DFT results

Q: What does DD-PBE0 on HSE06 geometries give for a substitutional vanadium dopant in cubic diamond (C) (charge 0, spin 1/2, about D2d symmetry, nucleus: C with 4 C at 1.53 to 1.55 Å, 4.37 Å from the atom with the most spin, mean of 8 alike)?
A: The isotropic ¹³C hyperfine coupling a is 0.83 MHz, the axial ¹³C hyperfine coupling b (A∥ = a + 2b) is 0.23 MHz and the net spin on the atom (in its Voronoi cell) is 0.000 electrons.

Q: What does hybrid DFT (HSE06) give for a W substitutional on Si in zinc-blende CSi (3C polytype, charge 0, spin 1, about Td symmetry, nucleus: C with 4 Si at 1.89 Å, 3.61 Å from the atom with the most spin, mean of 12 alike)?
A: The isotropic ¹³C hyperfine coupling a is -0.28 MHz, the axial ¹³C hyperfine coupling b (A∥ = a + 2b) is 0.36 MHz and the net spin on the atom (in its Voronoi cell) is 0.001 electrons.